Simulation summary

With r²SCAN, we obtain for La7Se8 (space group Fm-3m) an intrinsic resistivity at 300 K of 41 μΩ-cm.
With r²SCAN, we obtain for antiperovskite Sc3InN (space group Pm-3m) an intrinsic resistivity at 300 K of 21 μΩ-cm.
Calculations on Ti5Al2C3 MAX phase with r²SCAN yield an intrinsic resistivity at 300 K of 16 μΩ-cm.
With r²SCAN, we obtain for W4Mo3 (space group I4/mmm) an intrinsic resistivity at 300 K of 6 μΩ-cm.
Calculations on Zr6ON2 (space group Pnnm) with r²SCAN yield an intrinsic resistivity at 300 K of 141 μΩ-cm.
Calculations on TiTaSi (space group Fmmm) with r²SCAN yield an intrinsic resistivity at 300 K of 28 μΩ-cm.
Calculations on Ti3SiC2 MAX phase with r²SCAN yield an intrinsic resistivity at 300 K of 19 μΩ-cm. Experiment gives it a resistivity of 22 μΩ cm (312 MAX phase, 300 K).
With r²SCAN, we obtain for Ba3Sn2N2 (space group P21/m) an intrinsic resistivity at 300 K of 56 μΩ-cm.
Calculations on Ti6ON2 (space group P-31m) with GGA-PBEsol yield an intrinsic resistivity at 300 K of 69 μΩ-cm.
With GGA-PBEsol, we obtain for AuCu3-type LaPd3 an intrinsic resistivity at 300 K of 7 μΩ-cm.
Calculations on SrAg2In3 (space group C2/m) with r²SCAN yield an intrinsic resistivity at 300 K of 26 μΩ-cm.
Calculations on Ni3PtAl4 (space group P4/mmm) with r²SCAN yield an intrinsic resistivity at 300 K of 11 μΩ-cm.
Calculations on Ge5Se6 (space group C2/m) with GGA-PBEsol yield an intrinsic resistivity at 300 K of 105 μΩ-cm.
Calculations on BiSc3Te2 (space group R-3m) with r²SCAN yield an intrinsic resistivity at 300 K of 35 μΩ-cm.
Calculations on Hf2ZnN (space group P63/mmc) with GGA-PBEsol yield an intrinsic resistivity at 300 K of 38 μΩ-cm.
With GGA-PBEsol, we obtain for ScNi2Ge (space group Fm-3m) an intrinsic resistivity at 300 K of 78 μΩ-cm.
Calculations on ZrReSi (space group P-62m) with r²SCAN yield an intrinsic resistivity at 300 K of 47 μΩ-cm.
Calculations on K3In4Bi4 (space group C2/m) with GGA-PBEsol yield an intrinsic resistivity at 300 K of 191 μΩ-cm.
With r²SCAN, we obtain for CaTaN2 (space group R-3m) an intrinsic resistivity at 300 K of 63 μΩ-cm.
Calculations on Zr4GaN2 (space group Cmcm) with r²SCAN yield an intrinsic resistivity at 300 K of 38 μΩ-cm.
Calculations on LaIrCu (space group Imma) with r²SCAN yield an intrinsic resistivity at 300 K of 47 μΩ-cm.
With r²SCAN, we obtain for ScTiB4 (space group P6/mmm) an intrinsic resistivity at 300 K of 7 μΩ-cm.
Calculations on TiRhSi (space group Pnma) with r²SCAN yield an intrinsic resistivity at 300 K of 115 μΩ-cm.
Calculations on Sr5In3 (space group I4/mcm) with r²SCAN yield an intrinsic resistivity at 300 K of 88 μΩ-cm.